Calculated properties

Calculations on the dissociation of SiFI₃* into SiFI₂* and I* on the Si-terminated HfSi(210) surface (lattice parameters b < c < a) with harmonic transition-state theory on optB88-vdW//rev-vdW-DF2 (remark: the same calculation in rev-vdW-DF2 missed its lab check on barriers; an adsorbate has partly split; it probably has a faster way to split; no saddle, as the path falls straight to the products) yield a log10 of the forward rate coefficient in s⁻¹ at 200 °C of 11.0, a log10 of the forward rate coefficient in s⁻¹ at 300 °C of 11.2 and a log10 of the forward rate coefficient in s⁻¹ at 400 °C of 11.3.
Calculations on the reaction Rh(acac)(cod)* → Rh(acac)* + cod* on Rh(211) (acac: acetylacetonate, cod: 1,5-cyclooctadiene) with harmonic transition-state theory on optB88-vdW//rev-vdW-DF2 (remark: the same calculation in rev-vdW-DF2 missed its lab check on barriers; the barrier may be too low, as DFT didn't follow the whole path; the barrier may be far too high, as the path may not begin at the reactant's lowest pose; DFT didn't follow the whole path) yield a log10 of the forward rate coefficient in s⁻¹ at 200 °C of 8.6, a log10 of the forward rate coefficient in s⁻¹ at 300 °C of 9.5, a log10 of the forward rate coefficient in s⁻¹ at 400 °C of 10.1 and a log10 of the backward rate constant in site⁻¹ s⁻¹ at 300 °C and unit coverages of 3.7.
Calculations on the reaction Pt(CH3)3(Cp)* → Pt(CH3)3* + (Cp)* on Si-terminated PtSi(011) (axes b < a < c) precovered with 17.7 Pt per nm² (1.58 nm² cell) with harmonic transition-state theory on rev-vdW-DF2 (remark: this method missed its lab check on clean surfaces' barriers; an adsorbed state may be short-lived; the barrier may be far too high, as the path may not begin at the reactant's lowest pose; the surface itself rearranges; may be too fast, as any rise to the separated fragments isn't counted) yield a log10 of the forward rate coefficient in s⁻¹ at 200 °C of 7.5, a log10 of the forward rate coefficient in s⁻¹ at 300 °C of 8.3 and a log10 of the forward rate coefficient in s⁻¹ at 400 °C of 8.9.
Calculations on the reaction AlH3(N(CH3)3)* → AlH2(N(CH3)3)* + H* on Al-terminated θ-CuAl2(001) precovered with 2.2 Me-amd per nm² (1.83 nm² cell, Me-amd: N,N'-dimethylacetamidinate) with harmonic transition-state theory on RPBE//rev-vdW-DF2 (remark: the layer has a lower arrangement that the search missed; the layer rearranges into a higher form than its reference, and a lower one may exist; may be too fast, as any rise to the separated fragments isn't counted; the reactant is unbound in this method, so this means little) yield a log10 of the forward rate coefficient in s⁻¹ at 200 °C of 9.6, a log10 of the forward rate coefficient in s⁻¹ at 300 °C of 10.3 and a log10 of the forward rate coefficient in s⁻¹ at 400 °C of 10.9.
With harmonic transition-state theory on optB88-vdW//rev-vdW-DF2, we obtain for acetylacetonate loss Ir(acac)(CO)₂* → Ir(CO)₂* + acac* over Ir(211) carrying a preadsorbed O layer of 7.7 per nm² (1.82 nm² cell, acac: acetylacetonate) (remark: the same calculation in rev-vdW-DF2 missed its lab check on clean surfaces' barriers; an adsorbed state may be short-lived; it may split as it lands; may be too fast, as any rise to the separated fragments isn't counted) a log10 of the forward rate coefficient in s⁻¹ at 200 °C of 6.1, a log10 of the forward rate coefficient in s⁻¹ at 300 °C of 7.5 and a log10 of the forward rate coefficient in s⁻¹ at 400 °C of 8.4.
With harmonic transition-state theory on optB88-vdW//rev-vdW-DF2, we obtain for the W(CH₃)₆* + H* → W(CH₃)₅* + CH₄* step on the (110) surface of W (remark: the same calculation in rev-vdW-DF2 missed its lab check on barriers; the path may rise further; a lower path, on which other bonds change too, may exist; only an estimate, as no saddle converged; further bonds break past the saddle) a log10 of the forward rate coefficient in s⁻¹ per surface site at 200 °C, for unit coverages of the reactants of 9.1, a log10 of the forward rate coefficient in s⁻¹ per surface site at 300 °C, for unit coverages of the reactants of 9.7, a log10 of the forward rate coefficient in s⁻¹ per surface site at 400 °C, for unit coverages of the reactants of 10.1 and a log10 of the backward rate constant in site⁻¹ s⁻¹ at 300 °C and unit coverages of -18.2.
Calculations on the reaction SiH3OC(CH3)(CHC(CH3)(O))* → SiH2OC(CH3)(CHC(CH3)(O))* + H* on Ni/Si-terminated NiSi(010) (axes b < a < c) with harmonic transition-state theory on RPBE//rev-vdW-DF2 (remark: a lower, chelated state may have been missed; the barrier may be too low, as DFT didn't follow the whole path) yield a log10 of the forward rate coefficient in s⁻¹ at 200 °C of 11.9, a log10 of the forward rate coefficient in s⁻¹ at 300 °C of 12.1 and a log10 of the forward rate coefficient in s⁻¹ at 400 °C of 12.3.
With harmonic transition-state theory on optB88-vdW//rev-vdW-DF2, we obtain for the reaction Al(C2H5)I* → AlI* + C2H5* on Al/Cu-terminated η2-CuAl(001) (axes b < c < a) (remark: the same calculation in rev-vdW-DF2 missed its lab check on barriers) a log10 of the forward rate coefficient in s⁻¹ at 200 °C of 5.3, a log10 of the forward rate coefficient in s⁻¹ at 300 °C of 6.5, a log10 of the forward rate coefficient in s⁻¹ at 400 °C of 7.3 and a log10 of the backward rate constant in site⁻¹ s⁻¹ at 300 °C and unit coverages of 5.3.
Calculations on CH₂CH* dissociation to CH₂* + CH* on Ni₂Al₃(10-11)-Al with harmonic transition-state theory on rev-vdW-DF2 (remark: this method missed its lab check on barriers) yield a log10 of the forward rate coefficient in s⁻¹ at 200 °C of 2.1, a log10 of the forward rate coefficient in s⁻¹ at 300 °C of 4.2, a log10 of the forward rate coefficient in s⁻¹ at 400 °C of 5.7 and a log10 of the backward rate constant in site⁻¹ s⁻¹ at 300 °C and unit coverages of -6.7.
Calculations on CH₂CN* → CHCN* + H* on Co/Si-terminated CoSi₂(110) with harmonic transition-state theory on r2SCAN+rVV10//rev-vdW-DF2 (remark: the same calculation in rev-vdW-DF2 missed its lab check on barriers) yield a log10 of the forward rate coefficient in s⁻¹ at 200 °C of 9.5, a log10 of the forward rate coefficient in s⁻¹ at 300 °C of 10.2, a log10 of the forward rate coefficient in s⁻¹ at 400 °C of 10.7 and a log10 of the backward rate constant in site⁻¹ s⁻¹ at 300 °C and unit coverages of 6.9.
Calculations on IrCl(CO)* → IrCl* + CO* over IrAl(110) terminated by Al and Ir, I precoverage 4.9 nm⁻² (simulation cell of 1.02 nm² in the surface plane) with harmonic transition-state theory on optB88-vdW//rev-vdW-DF2 (remark: the same calculation in rev-vdW-DF2 missed its lab check on clean surfaces' barriers) yield a log10 of the forward rate coefficient in s⁻¹ at 200 °C of -4.3, a log10 of the forward rate coefficient in s⁻¹ at 300 °C of -1.2, a log10 of the forward rate coefficient in s⁻¹ at 400 °C of 0.9 and a log10 of the backward rate constant in site⁻¹ s⁻¹ at 300 °C and unit coverages of -3.8.
With harmonic transition-state theory on r2SCAN+rVV10//rev-vdW-DF2, we obtain for the reaction SiH3N(CH3)2* → N(CH3)2* + SiH3* on Ru/Si-terminated CsCl-type RuSi(110) precovered with 12.3 F per nm² (simulation cell of 0.97 nm² in the surface plane) (remark: the same calculation in rev-vdW-DF2 missed its lab check on clean surfaces' barriers; the surface itself rearranges; the layer rearranges into a lower form than its reference; an adsorbed state may be short-lived; it may split as it lands; the layer has a lower arrangement that the search missed; counts from the reactant's rearranged layer; the top may be too high, as its layer is in a higher form than the reactant's; may include a further rebuilding of the surface; only an estimate, as no saddle converged; may be too fast, as any rise to the separated fragments isn't counted) a log10 of the forward rate coefficient in s⁻¹ at 200 °C of -57.3, a log10 of the forward rate coefficient in s⁻¹ at 300 °C of -45.3 and a log10 of the forward rate coefficient in s⁻¹ at 400 °C of -36.8.
Calculations on the reaction Al(N(CH3)2)(Me-amd)* → Al(N(CH3)2)* + Me-amd* on Al-terminated NiAl(100) (Me-amd: N,N'-dimethylacetamidinate) with harmonic transition-state theory on optB88-vdW//rev-vdW-DF2 (remark: the same calculation in rev-vdW-DF2 missed its lab check on barriers) yield a log10 of the forward rate coefficient in s⁻¹ at 200 °C of 9.2, a log10 of the forward rate coefficient in s⁻¹ at 300 °C of 10.3, a log10 of the forward rate coefficient in s⁻¹ at 400 °C of 11.0 and a log10 of the backward rate constant in site⁻¹ s⁻¹ at 300 °C and unit coverages of 6.9.
Calculations on the reaction SiH3N(CH3)2* → N(CH3)2* + SiH3* on Si-terminated Mo3Si(110) precovered with 17.7 Mo per nm² (1.35 nm² cell) with harmonic transition-state theory on RPBE//rev-vdW-DF2 (remark: it may split as it lands; may be too fast, as any rise to the separated fragments isn't counted; further bonds break past the saddle) yield a log10 of the forward rate coefficient in s⁻¹ at 200 °C of 13.0, a log10 of the forward rate coefficient in s⁻¹ at 300 °C of 13.1 and a log10 of the forward rate coefficient in s⁻¹ at 400 °C of 13.1.
Calculations on the reaction Ru(EtCp)(dmpd)* → Ru(cyclo[C(CH2CH3)CCHCHCH])(dmpd)* + H* on Ru(10-15) precovered with 11.8 H per nm² (1.69 nm² cell, dmpd: 2,4-dimethylpentadienyl) with harmonic transition-state theory on RPBE//rev-vdW-DF2 (remark: the barrier may be far too high, as the path may not begin at the reactant's lowest pose; may be too fast, as any rise to the separated fragments isn't counted; the reactant is unbound in this method, so this means little) yield a log10 of the forward rate coefficient in s⁻¹ at 200 °C of 0.5, a log10 of the forward rate coefficient in s⁻¹ at 300 °C of 2.6 and a log10 of the forward rate coefficient in s⁻¹ at 400 °C of 4.2.
Calculations on the reaction Pt(Cp)* + O* → Pt(cyclo[CCHCHCHCH])* + OH* on Pt(111) with harmonic transition-state theory on optB88-vdW//rev-vdW-DF2 (remark: the same calculation in rev-vdW-DF2 missed its lab check on barriers) yield a log10 of the forward rate coefficient in s⁻¹ per surface site at 200 °C, for unit coverages of the reactants of 0.7, a log10 of the forward rate coefficient in s⁻¹ per surface site at 300 °C, for unit coverages of the reactants of 2.6 and a log10 of the forward rate coefficient in s⁻¹ per surface site at 400 °C, for unit coverages of the reactants of 4.0.